Simulation summary

When the In$_{0.6875}$Al$_{0.3125}$As/In$_{0.5625}$Al$_{0.4375}$As heterojunction, strained to InP (001) is calculated with HSE06 + SOC, the band offset CBM(In$_{0.5625}$Al$_{0.4375}$As) − CBM(In$_{0.6875}$Al$_{0.3125}$As) is 0.179 eV, the band offset VBM(In$_{0.6875}$Al$_{0.3125}$As) − VBM(In$_{0.5625}$Al$_{0.4375}$As) is 0.111 eV, the calculated bandgap of In$_{0.6875}$Al$_{0.3125}$As is 1.003 eV and the calculated bandgap of In$_{0.5625}$Al$_{0.4375}$As is 1.293 eV.
When the Ge/Si$_{0.1875}$Ge$_{0.78125}$Sn$_{0.03125}$ heterojunction, strained to Ge (110) is calculated with HSE06 + SOC, the band offset CBM(Si$_{0.1875}$Ge$_{0.78125}$Sn$_{0.03125}$) − CBM(Ge) is 0.012 eV, the band offset VBM(Ge) − VBM(Si$_{0.1875}$Ge$_{0.78125}$Sn$_{0.03125}$) is 0.103 eV, the calculated bandgap of Ge is 0.716 eV and the calculated bandgap of Si$_{0.1875}$Ge$_{0.78125}$Sn$_{0.03125}$ is 0.831 eV.
We ran HSE06 + SOC on Al0.5Ga0.5As/In0.3125Ga0.6875P on GaAs(001) and found that its band offset CBM(In$_{0.3125}$Ga$_{0.6875}$P) − CBM(Al$_{0.5}$Ga$_{0.5}$As) is -0.123 eV, its band offset VBM(Al$_{0.5}$Ga$_{0.5}$As) − VBM(In$_{0.3125}$Ga$_{0.6875}$P) is 0.127 eV, its calculated bandgap of Al$_{0.5}$Ga$_{0.5}$As is 1.956 eV and its calculated bandgap of In$_{0.3125}$Ga$_{0.6875}$P is 1.960 eV.
We ran HSE06 + SOC on the MgSe$_{0.8125}$Te$_{0.1875}$/In$_{0.9375}$Al$_{0.0625}$As$_{0.9375}$P$_{0.0625}$ heterojunction, strained to ZnSe$_{0.3125}$Te$_{0.6875}$ (110) (remark: this method failed a lab check: barrier for electrons) and found that its band offset CBM(In$_{0.9375}$Al$_{0.0625}$As$_{0.9375}$P$_{0.0625}$) − CBM(MgSe$_{0.8125}$Te$_{0.1875}$) is -1.124 eV.
When the β-Al$_{0.75}$In$_{0.25}$GaO$_{3}$/β-Ga$_{2}$O$_{3}$ heterojunction, strained to β-Ga$_{2}$O$_{3}$ (010) is calculated with a dielectric-dependent hybrid + SOC, the band offset CBM(β-Ga$_{2}$O$_{3}$) − CBM(β-Al$_{0.75}$In$_{0.25}$GaO$_{3}$) is -0.518 eV, the calculated bandgap of β-Al$_{0.75}$In$_{0.25}$GaO$_{3}$ is 5.541 eV and the calculated bandgap of β-Ga$_{2}$O$_{3}$ is 5.041 eV.
We ran HSE06 + SOC on CdTe/CdS0.125Te0.875 on CdTe(001) and found that its band offset CBM(CdS$_{0.125}$Te$_{0.875}$) − CBM(CdTe) is -0.183 eV, its band offset VBM(CdTe) − VBM(CdS$_{0.125}$Te$_{0.875}$) is 0.015 eV, its calculated bandgap of CdTe is 1.266 eV and its calculated bandgap of CdS$_{0.125}$Te$_{0.875}$ is 1.099 eV.
We ran a dielectric-dependent hybrid + SOC on the β-Al$_{0.75}$In$_{0.5}$Ga$_{0.75}$O$_{3}$/β-AlIn$_{0.5}$Ga$_{0.5}$O$_{3}$ heterojunction, strained to β-Ga$_{2}$O$_{3}$ (001) and found that its band offset CBM(β-AlIn$_{0.5}$Ga$_{0.5}$O$_{3}$) − CBM(β-Al$_{0.75}$In$_{0.5}$Ga$_{0.75}$O$_{3}$) is 0.076 eV, its calculated bandgap of β-Al$_{0.75}$In$_{0.5}$Ga$_{0.75}$O$_{3}$ is 4.990 eV and its calculated bandgap of β-AlIn$_{0.5}$Ga$_{0.5}$O$_{3}$ is 5.142 eV.
When the Al$_{0.5}$Ga$_{0.5}$As/In$_{0.0625}$Al$_{0.9375}$P heterojunction, strained to GaAs (001) is calculated with HSE06 + SOC, the band offset CBM(In$_{0.0625}$Al$_{0.9375}$P) − CBM(Al$_{0.5}$Ga$_{0.5}$As) is -0.640 eV, the band offset VBM(Al$_{0.5}$Ga$_{0.5}$As) − VBM(In$_{0.0625}$Al$_{0.9375}$P) is 0.603 eV, the calculated bandgap of Al$_{0.5}$Ga$_{0.5}$As is 1.956 eV and the calculated bandgap of In$_{0.0625}$Al$_{0.9375}$P is 1.919 eV.